Computed values

Within LDA, a neutral Ga interstitial in rhombohedral ordered Ga₀.₅Al₀.₅P [R3m, no. 160] (28-atom cell, from the pure elements) (remark: doubtful: it includes the strain energy of another functional's geometry) is found to have an energy of formation of 3.24 eV. orthorhombic SrNiO₂ (001) [Cmcm, no. 63] (7.4 Å film) was studied in LDA, where its net magnetization equals 0.25 μB per atom. rhombohedral ordered Na₀.₅Li₀.₅BiO₃ [R32, no. 155] was studied in LDA (VWN) (remark: doubtful: it includes the strain energy of another functional's geometry), where its ΔE_mix vs. R-3c LiBiO₃ and R-3c NaBiO₃ equals 23.16 meV atom⁻¹. monoclinic AlSe [C2/m, no. 12] was studied in rev-vdW-DF2, where its conduction-band effective mass equals 0.42 mₑ. orthorhombic W₂MoSi₆ (001) [C222, no. 21] (13.2 Å film) was studied in HSEsol, where its calculated energy gap equals 0.00 eV. Within HSE06, a two-dimensional structure of ordered Al₀.₇₅Ga₀.₂₅Se is found to have a calculated energy gap of 2.76 eV. Within PBE, a neutral Te vacancy in orthorhombic CsTeSeO₆ [Imma, no. 74] (36-atom cell) (remark: doubtful) is found to have a N(E) within ~0.4 eV of EF of 0.333 states/eV per atom. trigonal Cd₂ZnS₂Se (11-20) [P3m1, no. 156] (8.3 Å film) was studied in LDA, where its ionization potential (IP) equals 5.99 eV. Within PBEsol, orthorhombic Ta₂S₅ (010) [Pmmn, no. 59] (22.5 Å film) is found to have a work function φ of 5.40 eV. CuAl2-type Ta₂Ni (101) (5.6 Å film) was studied in LDA, where its surface energy σ equals 3.10 J m-2. Within PBEsol, a neutral C vacancy (site 4 of 5) in rhombohedral MoSi₄C₅ [R3m, no. 160] (40-atom cell, from the pure elements) is found to have an energy of formation of 3.45 eV. Within revPBE, rhombohedral ordered In₀.₅Ga₀.₂₅Al₀.₂₅Sb (11-20) [R3m, no. 160] (4.6 Å film) (remark: doubtful: it includes the strain energy of another functional's geometry) is found to have a surface energy σ of 0.28 J m-2.